HfO2 (space group Pca21), vacancy on the O sublattice, charge +1, spin 1/2, on the O site with 3 Hf at a mean 2.10 Å, about C1 symmetry, nucleus: Hf with 6 O at 2.01 to 2.22 Å, 3.95 Å from the atom with the most spin by HSE06 (remark: the electron may be partly the host's own) => spin-up minus spin-down electron count in the atom's Voronoi cell 0.148 electrons, N_s↑ − N_s↓ in the atom's PAW sphere 0.002 electrons, N_p↑ − N_p↓ in the atom's PAW sphere 0.005 electrons, atomic d spin population ρ_d (PAW sphere) 0.048 electrons